{"formula": "magnesium tin oxide MgSnO2", "sg": "Imma", "xc": "r2SCAN+D3(BJ)", "remark": "doubtful", "effective mass of electrons [m_0]": 0.79}
{"formula": "ordered Ga0.6Al0.4N", "sg": "R3m", "xc": "DFT (LDA)", "effective mass of electrons [m_0]": 0.24}
{"formula": "GeTi2O6", "sg": "C2", "xc": "mBJ", "remark": "doubtful", "effective mass of electrons [m_0]": 2.16}
{"formula": "barium zirconium titanium oxide Ba2ZrTiO6", "sg": "Pmm2", "xc": "vdW-DF-cx", "effective mass of electrons [m_0]": 0.69}
{"formula": "HfSi3O8", "sg": "Cmmm", "xc": "revTPSS", "effective mass of electrons [m_0]": 0.73}
{"formula": "BaCdAsF", "sg": "P4/nmm", "case": "uniaxially strained by +1% along [001]", "xc": "rev-vdW-DF2", "effective mass of electrons [m_0]": 0.19}
{"formula": "AgP2SbSe6", "sg": "C2", "xc": "r2SCAN+D3(BJ)", "effective mass of electrons [m_0]": 0.66}
{"formula": "ZrSi2N4", "sg": "Pm", "case": "-3.6% [010] uniaxial strain, lateral dimensions fixed", "xc": "GFN1-xTB (tight binding)", "effective mass of electrons [m_0]": 3.62}